Computed values

WO$_3$ (amorphous), reaction W-O + H2S → W-SH + H-O of one molecule with one W-O bond, TS structure for a 1.81 Å scissile bond chosen as representative, where the attacked tungsten has 4 O ligands and the leaving oxygen binds 2 W at 124° to the bond by r2SCAN+rVV10 (remark: a learned potential made the glass; its cells are open ones, with large voids; the attacked bond doesn't fully break) → imaginary frequency ν‡ with the rest of the glass network frozen 826 1/cm, W–O distance for the scissile bond (attacked to departing atom) 1.99 Å, r(W_attacked–S_molecule) 2.59 Å, interatomic distance between the reacting molecule's S and the migrating H 1.64 Å, distance between the leaving O and the transferred H 1.19 Å
Si$_4$O$_5$N$_2$ (amorphous), reaction Si-O + HCl → Si-Cl + H-O of one molecule with one Si-O bond, at one 1.64 Å bond picked for a low transition state and for a low product, with the attacked Si bonded to 3 O and 1 N, and the leaving O to 2 Si at an angle of 94° to the bond, at the transition state by r2SCAN+rVV10 (remark: a learned potential made the glass) → imaginary frequency ν‡ with the rest of the glass network frozen 99 1/cm, Si–O distance for the scissile bond (attacked to departing atom) 1.74 Å, r(Si_attacked–Cl_molecule) 2.80 Å, interatomic distance between the reacting molecule's Cl and the migrating H 1.83 Å, distance between the leaving O and the transferred H 1.04 Å